Simulation summary

[r2SCAN meta-GGA] YbAl2Ge2, film with its surfaces parallel to the (0001) planes, around 14 angstroms thick, outermost aluminum swapped out for gallium (remark: 4f levels left out): electron affinity χ = 4.5 eV
[HSE06 hybrid DFT] K2MnHgCl6 (P-1, no. 2), (110) surface, 14.4 Å slab (remark: not the ground state): electron affinity χ = 3.7 eV
[DFT (PBEsol)] BeGeN2, film with its surfaces parallel to the (110) planes, ≈7-Å-thick layer with the outermost Be substituted by Ca, indices in the ordered crystal's lattice basis: electron affinity χ = 1.9 eV
[HSE06 hybrid DFT] K3Cl2I (P-3m1, no. 164), (11-20) surface, 6.9 Å slab: electron affinity χ = 1.5 eV
[DFT (PBEsol)] NaInSe2 (R-3m, no. 166), (11-20) surface, 4.0 Å slab: electron affinity χ = 3.4 eV
[HSEsol] SnGe2Se2Te (Cmc2_1, no. 36), (110) surface, 11.4 Å slab: electron affinity χ = 3.6 eV
[PBEsol+D3(BJ)] AsP (P2/m), sheet, 2 layers: electron affinity χ = 4.4 eV
[r²SCAN+D4] Cd2ZnTe3 (C2, no. 5), (100) surface, 13.5 Å slab: electron affinity χ = 3.7 eV
[rVV10] CdI2 (P-3m1, no. 164), 2D sheet, 3 monolayers: electron affinity χ = 4.3 eV
[DFT (PBEsol)] double perovskite Ca2ScSbO6, (010) surface, 8.5 Å slab: electron affinity χ = 3.9 eV
[rev-vdW-DF2] KNbO3 (R-3), (10-11) surface, 9.1 Å film: electron affinity χ = 2.1 eV
[r²SCAN+rVV10] BaPtTeO6 (P312, no. 149), (11-20) surface, 10.5 Å slab (remark: doubtful: the cells may differ in a second way, such as a distortion that only some of them made, so their differences needn't come from the stated change): electron affinity χ = 4.6 eV
[HISS+SOC] Pb5CdS6 (P-3m1, no. 164), (10-10) surface, 10.7 Å slab: electron affinity χ = 4.2 eV
[DFT (PBEsol)] K5AuCl4 (C2/m, no. 12), (010) surface, 8.9 Å slab: electron affinity χ = 1.5 eV
[r2SCAN meta-GGA] InTeS (P2_1/c, no. 14), (010) surface, 10.4 Å slab: electron affinity χ = 4.5 eV
[HSE06 hybrid DFT] Mg3ZnO4 (Cm, no. 8), (010) surface, 6.6 Å slab: electron affinity χ = 2.4 eV